First-principles data

ZnScInO₄ (R3m, rhombohedral), +2% uniaxial strain along [11-20] by LDA => mean transverse strain -0.761 %
Ba2ZrTiO6 (P4/mmm), -1.5% uniaxial strain along [001] by PBEsol => mean transverse strain 0.349 %
NiLa₂S₄ (I4/mmm, tetragonal), -3% uniaxial strain along [001] by PBE => mean transverse strain 0.753 %
SnTiSr₂O₆ (I4/m, tetragonal), +2% uniaxial strain along [001] by PBE => mean transverse strain -0.587 %